We ran PBE on rock-salt NbC (space group Fm-3m) and found that its DOS near E$_F$ (about ±0.2 eV) is 0.360 states/eV per atom, its Fermi-surface average of v$_F$ is 8.181 10⁵ m/s, its direction-averaged Drude plasma frequency is 7.602 eV and its direction-averaged resistivity scaling figure of merit (ρ$_{0λ}$) is 7.043 10⁻¹⁶ Ω m².